Simulation summary

Crystal  Functional  Result
1L-PtTeSe/1L-antimonene  HSE06 with r2SCAN's spin-orbit shift  calculated lower sheet's gap 1.47 eV; calculated upper sheet's gap 1.13 eV
HfNBr on InSe  r2SCAN+rVV10 with HSE06 band edges  electron barrier from the lower sheet into the upper 0.00810 eV